Computed values

Q: What does LAK give for Y3ZrO (Pm-3m)?
A: The electronic DOS in a window of about ±0.2 eV centered on the Fermi energy is 1.385 states/eV per atom.

Q: What does optB86b-vdW give for LaCoIrAsP (C222)?
A: The calculated energy gap is 0.00 eV.